r2SCAN with HSE06 band edges + a polaron self-interaction correction predicts that a La<sub>Zr</sub> center in monoclinic HfZrO<sub>4</sub> (No. 4) (ordered alloy) (remark: such peaks were too low in GaN; this method missed its lab check on levels) has an emission peak if radiative (electron capture at charge 0) of 3.66 eV.